Within LC-ωPBE + transition-state theory with a kT/h prefactor, an unsaturated Si bond with three Si back-bonds near the SiO2/Si0.75Ge0.25(001) interface, Si0.75Ge0.25 being strained to Si (0.8 Å into the Si0.75Ge0.25 from interface 2, total charge 0, reaction: Si• + H2O → Si-OH + H) (remark: one path at one site in one model; the bonds that change differ from those named; the released atom ends up bonded, not free; the reactants have a lower arrangement; not checked against measurements) is found to have a log10 of the zero-point-corrected forward rate per second (at 125 °C) of 4.0 and a log10 of the zero-point-corrected forward rate per second (at 400 °C) of 7.9.
the third transition state in the aqueous cleavage of the Si-Si bond of Si(OH)3-SiH3 (a cluster model of silicon) by F⁻ (2 further explicit waters, etchant at 1 mol/L, associative path; at this point: H transfer) was studied in ωB97M-V/SMD//B3LYP-D4, where its intrinsic atomic orbital charge on the central Si equals 1.97 e and its intrinsic atomic orbital charge on the leaving Si equals -0.10 e.